Calculated properties

Q: What does a mean-field microkinetic model on rev-vdW-DF2 (worse than guessing on published processes) give for thermal ALD of TiAl on Al-terminated γ-TiAl(110) from TiBr4, then Al(CH3CH(CH2)CH3)3 (doses: 10 Pa for 2 s then 100 Pa for 10 s, with 5 s purges) (remark: this model missed its lab check; saturation is unsure, as dense layers rebuild the surface; growth, off the film's composition, with solid TiC favoured; the amount may depend on the film's assumed reach; the co-reactant alone keeps depositing its own metal)?
A: The net Al growth per cycle (300 °C) is 19 atoms/nm² and the net Ti growth per cycle (300 °C) is 5.8 atoms/nm².

Task: estimate the a mean-field microkinetic model on RPBE//rev-vdW-DF2 (worse than guessing on published processes) result for thermal ABC-type ALD of RuAl (A = RuF5, B = Al(CH3)3, C = H2) on Al-terminated RuAl(100) (doses: 10 Pa for 2 s then 100 Pa for 10 s then 100 Pa for 10 s, with 5 s purges) (remark: this model missed its lab check; saturation is unsure, as dense layers rebuild the surface; no growth of RuAl; that may be false, as this functional puts deposition too far uphill; the co-reactant alone keeps depositing its own metal).
Answer: net Al growth per cycle (400 °C) 0.00 atoms/nm² and net Ru growth per cycle (400 °C) 0.00 atoms/nm²

Task: estimate the a mean-field microkinetic model on rev-vdW-DF2 (worse than guessing on published processes) result for thermal ALD of NiAl on Al/Ni-terminated NiAl(110) from Ni(tmeda)Cl2, then Al(N(CH3)2)3, then H2 (doses: 10 Pa for 2 s then 100 Pa for 10 s then 100 Pa for 10 s, with 5 s purges, tmeda: tetramethylethylenediamine) (remark: this model missed its lab check; the model has no sink for the precursor's carbon, so any that stays limits growth; no growth of NiAl, with solid AlN favoured; that may be false, as this functional puts deposition too far uphill; the co-reactant alone keeps depositing its own metal).
Answer: net Al growth per cycle (300 °C) 0.91 atoms/nm² and net Ni growth per cycle (300 °C) 0.11 atoms/nm²

Q: What does a mean-field microkinetic model on r²SCAN+rVV10//rev-vdW-DF2 (worse than guessing on published processes) give for an ABC-type thermal ALD process for Al3Ti on Al-terminated Al3Ti(110) (A = Ti(CH3CH(CH3)O)4, B = AlI3, C = H2) (doses: 10 Pa for 2 s then 100 Pa for 10 s then 100 Pa for 10 s, with 5 s purges) (remark: this model missed its lab check; the model has no sink for the precursor's carbon, so any that stays limits growth; saturation is unsure, as dense layers rebuild the surface; no growth of Al3Ti, with solid TiC favoured; that may be false, as this functional puts deposition too far uphill)?
A: The net Al growth per cycle (100 °C) is 0.00 atoms/nm² and the net Ti growth per cycle (100 °C) is 0.00 atoms/nm².

Q: What does a mean-field microkinetic model on rev-vdW-DF2 (worse than guessing on published processes) give for thermal ALD of Al3Sc on Al/Sc-terminated Al3Sc(111) from Sc(acac)3, then Al(C2H5)3 (doses: 10 Pa for 2 s then 100 Pa for 10 s, with 5 s purges, acac: acetylacetonate) (remark: this model missed its lab check; the model has no sink for the precursor's carbon, so any that stays limits growth; the cycles deposit an excess of the co-reactant's metal, with solid C favoured; the co-reactant alone keeps depositing its own metal)?
A: The net Al growth per cycle (400 °C) is 5.8 atoms/nm² and the net Sc growth per cycle (400 °C) is 0.00 atoms/nm².

Q: What does a mean-field microkinetic model on optB88-vdW//rev-vdW-DF2 (worse than guessing on published processes) give for thermal ALD of IrAl on Al/Ir-terminated IrAl(110) from Ir(EtCp)(cod), then Al(N(CH3)2)3, then H2 (doses: 10 Pa for 2 s then 100 Pa for 10 s then 100 Pa for 10 s, with 5 s purges, cod: 1,5-cyclooctadiene) (remark: this model missed its lab check; the model has no sink for the precursor's carbon, so any that stays limits growth; the cycles deposit an excess of the co-reactant's metal, with solid Al4C3 favoured)?
A: The net Al growth per cycle (400 °C) is 2.0 atoms/nm² and the net Ir growth per cycle (400 °C) is 0.036 atoms/nm².

Task: estimate the a mean-field microkinetic model on optB88-vdW//rev-vdW-DF2 (worse than guessing on published processes) result for the three-pulse thermal ALD process for CoAl with Co2(CO)8 first, Al(CH3)3 second and H2 third on Al- and Co-co-terminated CoAl(110) (doses: 10 Pa for 2 s then 100 Pa for 10 s then 100 Pa for 10 s, with 5 s purges) (remark: this model missed its lab check; growth from the precursor alone may be false; the model has no sink for the precursor's carbon, so any that stays limits growth; unlimited, CVD-like growth from an endless supply of gas, off the film's composition, with solid C favoured).
Answer: net Al growth per cycle (100 °C) 0.00 atoms/nm², net Co growth per cycle (100 °C) 16 atoms/nm², net Al growth per cycle (200 °C) 5.0 atoms/nm², net Co growth per cycle (200 °C) 13000 atoms/nm², net Al growth per cycle (300 °C) 6.3 atoms/nm² and net Co growth per cycle (300 °C) 170000 atoms/nm²